AlN (aluminum nitride), Be–C complex (Be_{Al}–C_{N}), charge +1, spin 1/2, about Cs symmetry, nucleus: Al with 3 N at 1.86 to 1.88 Å and 1 C at 1.94 Å, 1.94 Å from the atom with the most spin | r2SCAN on HSE06 geometries (remark: this charge is never the stable one) | quadrupole coupling constant CQ(²⁷Al): 3.61 MHz | local spin population from Voronoi analysis: 0.006 electrons